DFT results

crystal & space group & case & method & result \\
\hline
Mn2PtNi6 & C2/m & - & MS1 & DOS near EF (about ±0.2 eV) 0.611 states/eV per atom; spin polarization P close to the Fermi level -48.21 %; maximum site-projected spin moment 3.689 μ_B \\
BaIn4Sb2 & C2/m & +0.75% [001]/[010] shear strain & DFT (LDA) & DOS near EF (about ±0.2 eV) 0.300 states/eV per atom \\
Ta2Ir2Zn & P4/mbm & - & AM05 & DOS near EF (about ±0.2 eV) 0.516 states/eV per atom \\
Fe5Si & P4/mmm & - & r2SCAN+rVV10 & DOS near EF (about ±0.2 eV) 0.481 states/eV per atom; spin polarization P close to the Fermi level -29.50 %; maximum site-projected spin moment 2.799 μ_B \\